Computed values

MgO (Fm$\bar{3}$m), O-site S (S$_{O}$), net spin 0 μB at charge +2 and 1 μB at charge +1 by DD-r2SCAN (remark: a lower electronic state was found; such values missed their lab check) => relaxation energy (charge +2, from the geometry of charge +1) 2.15 eV, relaxation energy (charge +1, from the geometry of charge +2) 3.74 eV
interstitial F at the coincidence interface of RuAl(110) with N-terminated TiN(111), one solute atom per 1.64 nm², matched at 13:21 surface cells, rotated by 11.3°, TiN strained by 1.7% and -1.2% by r2SCAN meta-GGA (remark: not checked against measurements; an idealized interface, with no sites tried inside the TiN; a lower, rearranged form isn't counted) => segregation energy from an interstitial site in bulk RuAl (negative if bound) (most stable site) -1.70 eV
silicon atom replacing aluminum at the Σ3 [1$\bar{1}$0](112) symmetric tilt grain boundary in RhAl of CsCl type, one solute atom per 0.87 nm² by RPBE (remark: not checked against measurements) => segregation energy from a substitutional site in bulk RhAl (negative if bound) (most stable site) -0.34 eV
gas-phase fragmentation of C$_2$F$_3$I⁺ to I⁺ and neutral C$_2$F$_3$, parent molecule: trifluoroiodoethylene by ωB97M-V//ωB97X-D3(BJ) (remark: not checked against measurements) => dissociation energy at 0 K 4.00 eV
CHOH* → HCO* + H* on the Si-terminated CoSi$_2$(111) surface by rev-vdW-DF2 (remark: this method missed its lab check) => activation barrier from the adsorbed reactant 0.65 eV
gas-phase dissociative ionization e⁻ + EtOH → CH2OH⁺ + CH3 + 2 e⁻, parent molecule: ethanol by PBE0-D3(BJ)//ωB97X-D3(BJ) => thermochemical threshold energy at 0 K 11.22 eV
a-InGaZnO$_4$, O atom (bonded to 3 Ga and 1 Zn; 2.63 Å from the defect) at interstitial H (charge -1; as a hydroxyl; nearest metals Ga at 2.3 Å, Ga at 2.4 Å, Zn at 2.4 Å, In at 2.6 Å and Zn at 2.7 Å) by r2SCAN meta-GGA (remark: not checked against measurements; a learned potential made the glass; it may ionize in a larger cell; metals trap two of the electrons, and in HSE06 such forms are almost never as stable as charge +1; includes a lasting rearrangement of the glass; without the cell's charged background, about 0.2 eV higher per unit of positive charge; with the core hole its sign may differ) => initial-state O 1s binding-energy shift (relative to its element's mean in the defect-free film) 0.26 eV, initial-state O 1s binding-energy shift (relative to the same atom without the defect) -0.35 eV
gaseous TeS2, name: tellurium disulfide by CCSD(T)//ωB97X-D3(BJ) (remark: not checked against measurements; spin-contaminated) => vertical ionization energy 9.35 eV, adiabatic ionization energy (the cation is rearranged) 8.39 eV, vertical electron affinity 2.46 eV
(110) face of silicon with one hydrogen atom bonded to each outermost atom, recoil ejection of SiH from the surface, kick along the outward normal to the group SiH as a whole, which has 3 Si-Si bonds to the surface and whose Si lies 1.22 Å below the highest atom, 1.25 nm² cell at 0 K, one trajectory after a recoil of 10.53 eV by r2SCAN molecular dynamics => kinetic energy of the SiH along the normal (at 6.55 fs) 9.54 eV, kinetic energy of the SiH along the normal (at 13.41 fs) 7.55 eV, kinetic energy of the SiH along the normal (at 21.27 fs) 5.39 eV, kinetic energy of the SiH along the normal (at 29.22 fs) 3.78 eV, kinetic energy of the SiH along the normal (at 42.22 fs) 2.10 eV, kinetic energy of the SiH along the normal (at 55.64 fs) 1.27 eV
adsorption structure of NO on bare, non-hydroxylated m-ZrO$_2$($\bar{1}$11), coverage 0.75 per nm², intact by RPBE-D3//r2SCAN+rVV10 (remark: not checked against measurements) => adsorption energy (negative if bound) -0.35 eV
NiAl (Pm-3m), Pd migration by the vacancy mechanism, on Al's site, paired with a vacancy of Al by optB86b-vdW on r2SCAN geometries (remark: the same calculation in r2SCAN missed its lab check; an upper bound) => activation energy of diffusion at a fixed vacancy concentration 1.85 eV
bare Cu(111) slab, C atom (in C5H5; bonded to H and 2 C) of reacted MgCp2 (split into C5H5Mg (on Cu) and C5H5 (on Cu)), coverage 1.14 per nm² by RPBE ΔSCF on r2SCAN+rVV10 geometries (remark: its lab check passed, but had no case like this; other products may be lower) => core-level C 1s binding energy (from the Fermi level, calibrated to one measured line) 284.22 eV
Ti at the coincidence interface of Ru(0001) with Ti(0001), one solute atom per 1.01 nm², matched at 16:13 surface cells, rotated by 13.9°, Ti strained by 2.2% and 2.2% by r2SCAN meta-GGA (remark: not checked against measurements; an idealized interface, with no sites tried inside the Ti) => segregation energy from a substitutional site in bulk Ru (negative if bound) (most stable site) -0.26 eV
gas-phase reaction In(mmp) → In + mmp, mmp: 1-methoxy-2-methyl-2-propoxo by PBE0-D3(BJ) (remark: not checked against measurements; spin-orbit coupling is treated only roughly) => bond dissociation enthalpy at 298 K 346.5 kJ/mol, reaction entropy at 298 K and 1 bar 130 J/(mol K)
OH⁻-mediated Si–N bond breaking in the SiF$_3$-NHSiH$_3$ cluster model of silicon nitride in water, 3 further explicit waters, etchant at 1 mol/L, associative path by LC-ωPBE-D3(BJ)/SMD//B3LYP-D4 (remark: this method missed its lab check; ωB97M-V's Si-N barriers are far below those from measured etch rates) => Gibbs energy barrier at 25 °C (largest rise from the reactants or any minimum reached first) 58.1 kJ/mol, log10 of the Eyring rate per bond in s⁻¹ (25 °C, 1 mol/L of etchant) 2.6
single gas-phase pair of neutral Mn and Zn atoms, lowest electronic state found, positive if the Zn end is positive by scalar-relativistic r2SCAN => dipole moment (0.6 Å apart) -0.27 D, dipole moment (0.7 Å apart) -0.39 D, dipole moment (0.8 Å apart) -0.70 D, dipole moment (0.9 Å apart) -0.72 D, dipole moment (1 Å apart) -4.51 D, dipole moment (1.1 Å apart) -4.01 D
aqueous conversion of [Cd(HPO4)(H2O)5] (distorted octahedral, singlet, ligand bound by 1 phosphoryl O, protonated at phosphoryl O) to [Cd(HPO4)(H2O)4] (trigonal bipyramidal, singlet, ligand bound by 1 phosphoryl O, protonated at phosphoryl O), balanced by liquid water; ligand, in any protonation state: phosphate by LC-ωPBE-D3(BJ)/SMD//B3LYP-D4 with no outer waters (remark: not checked against measurements) => standard Gibbs energy change at 25 °C -10.1 kJ/mol
monoclinic HfO$_2$ (P2$_1$/c), pair made of H in an interstitial position and O-site F (H$_{i}$–F$_{O}$), charge +1, spin 1/2, on the O site with 3 Hf at a mean 2.08 Å, about C1 symmetry, nucleus: F with 3 Hf at 2.15 to 2.26 Å and 1 O at 2.47 Å, part of the defect, 3.9 Å from the atom with the most spin by HSE06 hybrid DFT (remark: this charge is never the stable one) => net spin on the atom (in its Voronoi cell) 0.001 electrons
unmodified Cu$_2$O (111) surface, ordered monolayer of the alcohol C8H18O (R-OH → RO* + H*, R = octyl, H* on a surface anion), 4.84 molecules per nm², 3 per cell by optB88-vdW on rev-vdW-DF2 geometries (remark: this kind of calculation missed its lab check; such changes were mostly too negative; a non-stoichiometric surface may be more stable; not every molecule is bonded to the surface; protons moved, so the layer isn't quite the equation's product; includes a rearrangement of the surface) => change in work function on coating (the step in the vacuum level, with no band bending) -1.77 eV
MoSi$_2$, step running along the [1$\bar{1}$1] direction on the (110) facet, C11b structure, unreconstructed, one layer high, from the vicinal (4 3 -1) surface with terraces 13.7 Å wide, second lowest-energy edge termination in PBEsol at midway chemical potentials, whose least coordinated atom is Si with 5 neighbours, with 1 more Si atom per period than the crystal and its terraces would have by RPBE on rescaled PBEsol geometries (remark: the same calculation in r2SCAN+rVV10 missed its lab check) => step formation energy per period (chemical potentials midway between the pure elements' limits) 699 meV, step formation energy per length (chemical potentials midway between the pure elements' limits) 153.1 meV/Å, step formation energy per period (Mo-rich, at pure Mo's chemical potential) 1048 meV, step formation energy per period (Si-rich, at pure Si's chemical potential) 349 meV
WSe$_2$ (5 ML, layer sequence AbA CaC AbA CaC AbA), sites lettered from the bottom, anions in capitals by rev-vdW-DF2 (remark: not checked against measurements) => spacing between the facing atomic planes of layers 1 and 2 (from the bottom) 3.186 Å, spacing between the facing atomic planes of layers 2 and 3 (from the bottom) 3.186 Å, spacing between the facing atomic planes of layers 3 and 4 (from the bottom) 3.186 Å, spacing between the facing atomic planes of layers 4 and 5 (from the bottom) 3.186 Å
PF$_2$* → PF* + F* on Al/Co-terminated CoAl(110) by optB88-vdW//rev-vdW-DF2 (remark: not checked against measurements) => reaction energy (each species adsorbed separately) -0.01 eV
polar orthorhombic (Pca21) ZrO$_2$ with Ca on 6.25% of the cation sites and W on 6.25% of the cation sites, stress-free, one quasi-random Zr28Ca2W2O64 cell by r2SCAN+rVV10 => mean Bader charge of Ca 1.59 e, mean Bader charge of Zr 2.69 e, mean Bader charge of W 3.13 e, mean Bader charge of O -1.32 e
cyclo[CH2CH2CH2CH2CH2CH2CH2CH] adsorbed on Al/Ir-terminated IrAl(110) by rev-vdW-DF2 (remark: this method missed its lab check) => formation energy (against CH4(g) and H2(g)) 5.40 eV
amorphous SiO$_2$ with a surface OH density of 4.1 nm⁻², band of the antisymmetric C-H stretch of CH3 bonded to N (the lower in wavenumber of 2 such; one mode per cell) at the reacting site after the step O-H* + SiMe3(NMe2) → O-SiMe2(NMe2)* + CH4, 1.5 nm² cell by GGA-PBEsol (remark: such values missed their lab check in r2SCAN+rVV10; one small patch, and a learned potential made the glass; the product may have lower forms) => harmonic wavenumber 2996 cm-1
an isolated pair of neutral Re and Au atoms, lowest electronic state found, head-on collision, by centre-of-mass energy by scalar-relativistic ωB97M-V (remark: not checked against measurements) => distance of closest approach (at 1000 eV) 0.777 Å, distance of closest approach (at 3000 eV) 0.588 Å
gaseous Au(OH)⁺, cation of: hydroxogold by ωB97M-V//ωB97X-D3(BJ) => ground-state spin multiplicity 2
rutile cell of 8 TiO$_2$ formula units with 2 Ti replaced with Er and 1 O atom removed, lowest arrangement found, stress-free, space group Imm2, the ideal rutile cell's axes a ≤ b by PBEsol on r2SCAN+rVV10 geometries (remark: not checked against measurements) => mean Born effective charge of Ti along a 5.20 e, mean Born effective charge of Ti along b 5.20 e, mean Born effective charge of Ti along c 5.94 e, mean Born effective charge of Er along a 4.08 e, mean Born effective charge of Er along b 4.08 e, mean Born effective charge of Er along c 4.78 e
Au$_5$Rb (P6/mmm), r2SCAN structure by GGA-PBEsol => mean Fermi velocity 9.60 ×10⁵ m/s
cleavage of the Ge–H bond in the SiGe cluster model Ge(GeH$_3$)$_2$(SiH$_3$)–H by HF in aqueous solution, 3 further explicit waters, etchant at 1 mol/L, direct path with no adduct by ωB97M-V/C-PCM//B3LYP-D4 (remark: this method missed its lab check; ωB97M-V's barriers for Ge and SiGe are far above those from measured etch rates) => Gibbs energy barrier at 25 °C (largest rise from the reactants or any minimum reached first) 172.6 kJ/mol, log10 of the Eyring rate per bond in s⁻¹ (25 °C, 1 mol/L of etchant) -17.4
thermal ALD cycle Ni(PF$_3$)$_4$ → purge → SiH$_3$Cl → purge for NiSi on the Ni/Si-terminated (111) surface of NiSi, doses: 10 Pa for 2 s then 100 Pa for 10 s, with 5 s purges by a mean-field microkinetic model on RPBE//rev-vdW-DF2 (worse than guessing on published processes) (remark: this model missed its lab check; no growth of NiSi; that may be false, as this functional puts deposition too far uphill; not yet steady) => net Ni growth per cycle (400 °C) 0.00 atoms/nm², net Si growth per cycle (400 °C) 0.0061 atoms/nm²
TiN (Fm$\bar{3}$m), step running along the [011] direction on the (100) facet, unreconstructed, one layer high, from the vicinal (7 -1 1) surface with terraces 10.4 Å wide, lowest-energy edge termination in PBEsol at midway chemical potentials, whose least coordinated atom is N with 3 neighbours, with 0.5 more N atoms per period than the crystal and its terraces would have by LDA on rescaled PBEsol geometries (remark: the same calculation in r2SCAN+rVV10 missed its lab check) => step formation energy per period (chemical potentials midway between the pure elements' limits) 1139 meV, step formation energy per length (chemical potentials midway between the pure elements' limits) 385.4 meV/Å, step formation energy per period (Ti-rich, at pure Ti's chemical potential) 2229 meV, step formation energy per period (N-rich, at pure N's chemical potential) 50 meV